Calculated properties

formula & space group & system & method & remark & reorganisation energy λ for q = 0, starting at the q = -1 equilibrium geometry [eV] & S$_{HR}$ in charge state 0, from the geometry of charge state -1 & effective harmonic phonon energy of the q = 0 potential energy curve in the 0/-1 configuration coordinate diagram [meV] & reorganisation energy λ for q = -1, starting at the q = 0 equilibrium geometry [eV] & S$_{HR}$ in charge state -1, from the geometry of charge state 0 & effective harmonic phonon energy of the q = -1 potential energy curve in the 0/-1 configuration coordinate diagram [meV] \\
\hline
monoclinic HfO$_{2}$ & P2$_{1}$/c & H$_{i}$–Zr$_{Hf}$ complex, total magnetic moment 1 μB for q = 0 and 0 μB for q = -1, metastable configuration at q = 0 & DD-r2SCAN & one charge is never the lowest (negative U); such values missed their lab check & 1.74 & 46 & 34 & 2.11 & 44 & 45 \\